Simulation summary

compound; symmetry; method; result
BiIn2Se; I41/amd; r2SCAN+rVV10; "mean Bader charge on indium atoms 0.65 e; mean Bader charge on bismuth atoms -0.36 e; mean Bader charge on selenium atoms -0.94 e"
MgSc2N; Cmcm; r2SCAN meta-GGA; "mean Bader charge on scandium atoms 1.38 e; mean Bader charge on magnesium atoms -0.60 e; mean Bader charge on nitrogen atoms -2.05 e"
AuK3O2; P42/mnm; r2SCAN meta-GGA; "mean Bader charge on potassium atoms 0.81 e; mean Bader charge on gold atoms 0.06 e; mean Bader charge on oxygen atoms -1.24 e"
C3H6Br2Cu2N6; P21/m; r2SCAN+rVV10; "mean Bader charge on copper atoms 0.55 e; mean Bader charge on carbon atoms 1.71 e; mean Bader charge on nitrogen atoms -1.30 e; mean Bader charge on hydrogen atoms 0.46 e; mean Bader charge on bromine atoms -0.59 e"
Ir2MnGa; Fm-3m; r2SCAN meta-GGA; "mean Bader charge on iridium atoms -0.90 e; mean Bader charge on manganese atoms 0.99 e; mean Bader charge on gallium atoms 0.81 e"
Cu4Zr; I4/m; r2SCAN meta-GGA; "mean Bader charge on zirconium atoms 1.55 e; mean Bader charge on copper atoms -0.39 e"
MnMo3Ta4; P4/mmm; r2SCAN meta-GGA; "mean Bader charge on tantalum atoms 0.60 e; mean Bader charge on molybdenum atoms -0.58 e; mean Bader charge on manganese atoms -0.67 e"
AlGa4Pd; I4/mcm; r2SCAN meta-GGA; "mean Bader charge on palladium atoms -1.60 e; mean Bader charge on gallium atoms 0.03 e; mean Bader charge on aluminum atoms 1.47 e"
Ti5MnSe10; P-1; r2SCAN meta-GGA; "mean Bader charge on manganese atoms 1.16 e; mean Bader charge on titanium atoms 1.68 e; mean Bader charge on selenium atoms -0.95 e"
CuLaPO; P4/nmm; r2SCAN meta-GGA; "mean Bader charge on lanthanum atoms 2.01 e; mean Bader charge on copper atoms 0.25 e; mean Bader charge on phosphorus atoms -0.92 e; mean Bader charge on oxygen atoms -1.34 e"
C8H14Cu2N6O5; C2/c; r2SCAN+rVV10; "mean Bader charge on copper atoms 1.11 e; mean Bader charge on carbon atoms 1.06 e; mean Bader charge on oxygen atoms -1.24 e; mean Bader charge on nitrogen atoms -1.32 e; mean Bader charge on hydrogen atoms 0.24 e"
AlAuPr; Pnma; r2SCAN meta-GGA; "mean Bader charge on praseodymium atoms 1.49 e; mean Bader charge on gold atoms -2.45 e; mean Bader charge on aluminum atoms 0.96 e"
YAg2InO4; P-3m1; r2SCAN meta-GGA; "mean Bader charge on silver atoms 0.50 e; mean Bader charge on yttrium atoms 2.20 e; mean Bader charge on indium atoms 1.95 e; mean Bader charge on oxygen atoms -1.29 e"
K3SmP2O8; P21/m; r2SCAN meta-GGA; "mean Bader charge on potassium atoms 0.87 e; mean Bader charge on samarium atoms 2.32 e; mean Bader charge on phosphorus atoms 3.85 e; mean Bader charge on oxygen atoms -1.58 e"
Ag3PdCa2; Cm; r2SCAN meta-GGA; "mean Bader charge on calcium atoms 1.40 e; mean Bader charge on palladium atoms -0.99 e; mean Bader charge on silver atoms -0.61 e"
C26H37ClO6SSi; P1; r2SCAN+rVV10; "mean Bader charge on hydrogen atoms 0.03 e; mean Bader charge on silicon atoms 2.98 e; mean Bader charge on carbon atoms 0.05 e; mean Bader charge on oxygen atoms -1.28 e; mean Bader charge on sulfur atoms 2.62 e; mean Bader charge on chlorine atoms -0.22 e"
PbSrSiO4; P212121; r2SCAN meta-GGA; "mean Bader charge on strontium atoms 1.65 e; mean Bader charge on lead atoms 1.37 e; mean Bader charge on silicon atoms 3.29 e; mean Bader charge on oxygen atoms -1.58 e"
AlIrY4; F-43m; r2SCAN meta-GGA; "mean Bader charge on yttrium atoms 1.19 e; mean Bader charge on iridium atoms -2.94 e; mean Bader charge on aluminum atoms -1.64 e"
ZnSnAsP; Cc; r2SCAN meta-GGA; "mean Bader charge on zinc atoms 0.63 e; mean Bader charge on tin atoms 0.93 e; mean Bader charge on arsenic atoms -0.71 e; mean Bader charge on phosphorus atoms -0.85 e"
IrIn3; Pnma; r2SCAN meta-GGA; "mean Bader charge on iridium atoms -1.36 e; mean Bader charge on indium atoms 0.45 e"
In2AuPd8; C2/m; r2SCAN meta-GGA; "mean Bader charge on palladium atoms -0.18 e; mean Bader charge on gold atoms -0.20 e; mean Bader charge on indium atoms 0.81 e"
PtAu5Zn6; Immm; r2SCAN meta-GGA; "mean Bader charge on platinum atoms -0.87 e; mean Bader charge on gold atoms -0.59 e; mean Bader charge on zinc atoms 0.64 e"
Ga2MnNb3C2; P3m1; r2SCAN meta-GGA; "mean Bader charge on niobium atoms 1.27 e; mean Bader charge on manganese atoms 0.88 e; mean Bader charge on gallium atoms -0.58 e; mean Bader charge on carbon atoms -1.76 e"
SnNb3Ta4; P4/mmm; r2SCAN meta-GGA; "mean Bader charge on tantalum atoms 0.09 e; mean Bader charge on niobium atoms 0.15 e; mean Bader charge on tin atoms -0.84 e"
Ni2Cu3Zn3; P-62m; r2SCAN meta-GGA; "mean Bader charge on nickel atoms -0.30 e; mean Bader charge on copper atoms -0.01 e; mean Bader charge on zinc atoms 0.21 e"
Ga5Ir6Co; Immm; r2SCAN meta-GGA; "mean Bader charge on cobalt atoms 0.57 e; mean Bader charge on iridium atoms -0.85 e; mean Bader charge on gallium atoms 0.90 e"
ZrGeSb; P4/nmm; r2SCAN meta-GGA; "mean Bader charge on zirconium atoms 1.47 e; mean Bader charge on germanium atoms -0.63 e; mean Bader charge on antimony atoms -0.83 e"
GaNi12As3; P4/mmm; r2SCAN meta-GGA; "mean Bader charge on nickel atoms 0.00 e; mean Bader charge on gallium atoms 0.44 e; mean Bader charge on arsenic atoms -0.15 e"
AgAu2Al2; P-1; r2SCAN meta-GGA; "mean Bader charge on silver atoms -0.32 e; mean Bader charge on gold atoms -1.52 e; mean Bader charge on aluminum atoms 1.69 e"
Sn2Pd2Eu; P4/nmm; r2SCAN meta-GGA; "mean Bader charge on europium atoms 1.40 e; mean Bader charge on palladium atoms -0.89 e; mean Bader charge on tin atoms 0.18 e"
TaLuRa2O6; Fm-3m; r2SCAN meta-GGA; "mean Bader charge on radium atoms 1.61 e; mean Bader charge on lutetium atoms 2.19 e; mean Bader charge on tantalum atoms 2.98 e; mean Bader charge on oxygen atoms -1.40 e"
C14H22N8O12; P-1; r2SCAN+rVV10; "mean Bader charge on carbon atoms 0.23 e; mean Bader charge on hydrogen atoms 0.24 e; mean Bader charge on oxygen atoms -0.58 e; mean Bader charge on nitrogen atoms -0.19 e"